{"compound": "hydrogen-passivated Ge(100)-2×1 surface with a single H on every dimer atom", "system": "surface Ge atom (bonded to H and 2 Ge, and to Cl of the adsorbate; level with the adsorbate-free surface's top heavy atom; one of 2 alike) beside reacted Cl2 (split into 2 × Cl (on Ge)), at a coverage of 0.78/nm²", "method": "PBEsol ΔSCF on r²SCAN+rVV10 geometries", "remark": "a 3p hole stands in for the 3d one; other products may be lower", "binding energy E_b of the germanium 3d5/2 level with respect to the vacuum level of the surface without adsorbates (calibrated to one measured line) [eV]": 34.36, "Ge 3d5/2 binding energy shift relative to the substrate peak [eV]": 0.65}